First-principles data

Compound; Symmetry; System; Theory; Result
Nb2Cr2C3 (niobium chromium carbide); C2/m, monoclinic; -; PBEsol; "logarithmic mean energy of the phonons that couple 31.5 meV; London penetration depth without defects 68 nm; coherence length without defects 378 nm; product of λ and the phonons' mean square energy 776 meV²"
BeAl2SiN4; Pc, monoclinic; -; derived from diffusion Monte Carlo on cohesion (with LDA's fixed nodes) and from the RPA on formation and cohesion (on r²SCAN's orbitals); shortfall of the RPA's cohesive energy 0.22 eV per atom
Mg2Ge3O8; P6_3mc, hexagonal; -; r2SCAN; calculated band gap 3.60 eV
ThAsTe; P4/nmm; -; r²SCAN+rVV10; bulk modulus 82 GPa
MgBe2N2 (magnesium beryllium nitride); P-3m1, trigonal; -; derived from r²SCAN and from AFQMC on cohesion (with the RPA's size correction); cohesive energy per volume by AFQMC 0.647 eV/Å³
SiICl2; P-1, triclinic; -; rev-vdW-DF2; energy of formation -0.93 eV per atom
NdFe4Al8 intermetallic; I4/mmm, tetragonal; (100) surface plane; r2SCAN; surface energy 1.56 J/m²
Ti4ZnN2 (titanium zinc nitride); Cmcm, orthorhombic; -; r2SCAN; "density 5.51 g/cm³; energy above competing phases 16 meV/atom; cohesive energy 5.54 eV/atom; states at Fermi level 0.34 per eV per atom"